Calculated properties

Formula & Symmetry & System & Method & Remark & Result \\
\hline
zinc blende GaAs & F$\bar{4}$3m, #216 & gallium-on-arsenic antisite defect, ground-state structure at each charge state q & HSE & the spin is unsure & lowest principal elastic dipole moment at charge 0 (positive sign: defect expands the lattice) -1.1 eV; middle principal value of the elastic dipole tensor P$_{ij}$ at q = 0 (positive = expands the crystal) 6.7 eV; P$_1$ in the 0 charge state (elastic dipole principal values ordered P$_1$ ≥ P$_2$ ≥ P$_3$, positive for dilatation of the crystal) 6.7 eV \\
bare zinc-blende ZnS(110) & - & recoil ejection of S from the surface, T = 0 K, cell area A = 1.22 nm², outward recoil ⊥ surface, S bound to 4 substrate Zn atoms, height −2.05 Å relative to the topmost atom & RPBE on r2SCAN geometries & not checked against measurements & frozen-geometry removal energy E$_{rem}$ of neutral S 6.25 eV \\
amorphous HfO$_2$ bearing 6.7 OH groups per square nanometer & - & surface Hf atom (bonded to 6 O, and to I of the adsorbate; 3.1 Å below the adsorbate-free surface's top heavy atom) beside intact adsorbed TiI4, adsorbed at a surface density of 0.84 × 10¹⁴ per cm² & r2SCAN ΔSCF on r2SCAN+rVV10 geometries & its lab check passed, but had no case like this; one small patch, and a learned potential made the glass; less sure for a transition metal in a compound & E$_B$(Hf 4f7/2) − E$_B$(substrate Hf 4f7/2) 0.35 eV; initial-state term of ΔE$_B$(Hf 4f7/2) relative to the substrate line 0.42 eV; final-state (screening) contribution to the Hf 4f7/2 binding energy shift from the substrate line -0.07 eV \\
cubic C & Fd$\bar{3}$m, #227 & substitutional nitrogen impurity next to a substitutional oxygen impurity, charge 0, spin 1/2, about Cs symmetry, nucleus: C with 4 C at 1.53 to 1.55 Å, 2.33 Å from the atom with the most spin & DD-PBE0 on HSE06 geometries & - & isotropic ¹³C hyperfine coupling constant 29.0 MHz; axial component b of the carbon-13 hyperfine tensor (A∥ = a + 2b) 2.96 MHz; spin-up minus spin-down electron count in the atom's Voronoi cell 0.026 electrons \\
N_O near the a-HfO$_2$/a-InGaZn$_4$O$_7$ interface & - & 4.0 Å into the amorphous InGaZn4O7 from interface 2, at a site bonded to 1 Ga + 2 Zn, Fermi level at the VBM of amorphous InGaZn4O7, against N2 molecules and O2 molecules & r²SCAN & one site in one model; includes a wider rearrangement of the stack; not converged with the cell's size; an unsure charge correction; not checked against measurements & formation energy (q = +5) 0.14 eV \\
Si- and Ti-codoped o-ZrO$_2$ (Pca2₁), Si at 3.12% and Ti at 3.12% of the cation sublattice & - & no applied stress, one quasirandom Zr$_{30}$SiTiO$_{64}$ supercell, lowest-energy route found for polarity inversion of 32 f.u., path unconstrained & r2SCAN+rVV10 & not checked against measurements; the polar phase is strongly distorted & energy barrier for polarization reversal 0.2 meV per formula unit \\
hydroxylated rutile SnO$_2$(110) with 4.7 terminal and 4.7 bridging OH groups per nm² & - & reaction O-GaEt2* + H2O → O-GaEt(OH)* + C2H6 (co-reactant's ligand exchange; following O-H* + GaEt3 → O-GaEt2* + C2H6; the grafted Ga is bonded to one O and one OH of the surface), cell cross-section 1.29 nm² parallel to the surface & RPBE//r2SCAN+rVV10 & not checked against measurements; sensitive to the slab's thickness & E$_{ads}$ before reaction (negative = bound) -0.31 eV; reaction energy after desorption of the gaseous product, relative to the separated reactants -1.35 eV; reaction energy from separated reactants to separated products, best site found -1.48 eV; energy of reaction from isolated reactants to adsorbed products, before any product desorbs -1.13 eV; E$_{des}$ of the gaseous product -0.23 eV \\
theta-Al$_2$O$_3$ & C2/m, #12 & magnesium substitutional on aluminum next to a magnesium substitutional on aluminum, charge +1, spin 3/2, on the Al site with 4 O at a mean 1.77 Å and the Al site with 6 O at a mean 1.93 Å, about C1 symmetry, nucleus: O with 2 Al at 1.82 to 1.92 Å and 1 Mg at 1.93 Å, 3.1 Å from the atom with the most spin & HSE & - & ¹⁷O A-tensor eigenvalue of smallest magnitude 16.5 MHz; oxygen-17 hyperfine interaction tensor eigenvalue with the middle absolute value 16.8 MHz; ¹⁷O A-tensor eigenvalue of largest magnitude -88.5 MHz; core-polarization contribution to the ¹⁷O isotropic hyperfine coupling constant 29.5 MHz \\
reaction Ir(C2H4)2(Cp)* → Ir(cyclo[CCHCHCHCH])(C2H4)2* + H* on Ir(211) precovered with 7.7 O per nm² & - & 1.82 nm² of surface per periodic cell & RPBE//rev-vdW-DF2 & it binds differently on the clean surface & change in apparent activation energy relative to the clean surface, both measured from the gas phase 2.03 eV \\
rhombohedral TiBaO$_3$ & - & ruthenium substitutional on titanium & r²SCAN & the spin is unsure & number of unpaired spins in charge state +4 0.0; number of unpaired spins in charge state +3 1; number of unpaired spins in charge state +2 2; number of unpaired spins in charge state +1 3; number of unpaired spins in charge state 0 2; number of unpaired spins in charge state -1 1 \\
amorphous phase of In-Ga-Zn-O with 1:3:6 cation stoichiometry & - & O atom (bonded to 1 In, 1 Ga and 2 Zn; 3.23 Å from the defect) at interstitial H (charge -1; as H on metal; nearest metals Zn at 1.6 Å, In at 2.2 Å, Zn at 2.6 Å, Ga at 2.7 Å and Ga at 3.1 Å) & LAK on r2SCAN geometries & such values missed their lab check; a learned potential made the glass; usually not the lowest form at this charge; includes a lasting rearrangement of the glass; the sign means little, as η is near 1 & NQCC C_Q for ¹⁷O 2.08 MHz \\
Sn substituting for Al at the Σ3 (112)[1-10] symmetric tilt grain boundary in CsCl-type RhAl & - & substituting on the most open Al site, one solute atom per 0.87 nm² & r²SCAN & not checked against measurements & bulk-to-segregation-site energy difference for the solute, substitutional in bulk RhAl as reference (negative = exothermic segregation) -0.89 eV \\
hexagonal TaN & P$\bar{6}$2m, #189 & iodine trapped by the nitrogen vacancy, I adjacent to 5 Ta and 6 N & r²SCAN & - & I Bader charge -0.66 e; I Bader volume 19.8 Å3 \\
As on Ga's site with added H near the interface of Al2O3 on cation-terminated In0.5Ga0.5As(001) & - & 0.6 Å into the In0.5Ga0.5As from interface 1, the upper cation-terminated (001) face of In0.5Ga0.5As against Al2O3 & HISS & one site in one model; one charge is only metastable; the passivant doesn't stay bonded at the defect; the same calculation in HSE06 missed its lab check & 0/-1 trap level above the In$_{0.5}$Ga$_{0.5}$As valence band edge 1.25 eV \\
an antiparallel bilayer of WSi2N4 on MoSi2N4 sliding from AbBcBbA BaAcAaB to AbBcBbA CbBaBbC stacking & - & sites lettered from the bottom, anions in capitals, strained to a common lattice & rev-vdW-DF2 & not checked against measurements & peak interlayer shear stress (out of AbBcBbA BaAcAaB stacking) 1104 MPa \\
amorphous phase of Ta$_2$O$_5$ & - & reaction Ta-O + HBr → Ta-Br + H-O of one molecule with one Ta-O bond, single reaction site picked for a low TS: breaking bond 2.01 Å, first shell of attacked Ta 5 O, first shell of leaving O 3 Ta, angles to the bond at leaving atom 100° and 141° & r2SCAN+rVV10 & this method missed its lab check on reaction energies; a learned potential made the glass; the search is unsure in glasses with a metal; the attacked bond doesn't fully break & reaction energy relative to the gas-phase molecule and the pristine glass (negative = exothermic) 0.36 eV \\